Simulation summary

formula	symmetry	theory	volume per atom [Å^3/atom]
BiTi6S13Br	R3	HSE06+D3	21.5
aluminium telluride	C2/m	r2SCAN+D4	33.8